Calculated properties

| compound | system | method | remark | minimum H(molecule)–Hf(surface) distance [angstrom] | adsorbate net charge from Bader analysis [e] |
|---|---|---|---|---|---|
| OH-terminated amorphous HfO2 (6.7 OH nm⁻²) | H2 adsorbed on a full inhibitor layer of aniline (bound by aniline + OH* → C6H6N* + H2O; 4.2 per nm²), in-plane cell area 1.19 nm² | r2SCAN+rVV10 | one patch of a glass that a learned potential made | 2.86 | -0.02 |